Computed values

Calculations on an N atom (in C7H12HfNO; bonded to 2 C and Hf, and to Hf of the surface) of the adsorbed product of the step O-Hf(C5H5)(NMe2)2* + H2O → O-Hf(C5H5)(NMe2)(OH)* + HNMe2 (earlier: HfCp(NMe2)3 binds at O-H and loses NMe2 as HNMe2) on hydroxylated (001) surface of monoclinic HfO2 with 7.6 bridging OH groups per nm² (surface coverage 0.95 nm⁻²) with r2SCAN on r2SCAN+rVV10 geometries (remark: the product may have lower forms) yield an atoms-in-molecules (AIM) charge on N in the ground state of -1.25 e, a Bader charge on N in the core-hole state, including the charge of the hole of -1.20 e and an extra electrons in the adsorbate's Bader volumes with the core hole relative to the ground state (overestimate of charge transfer) of 0.22.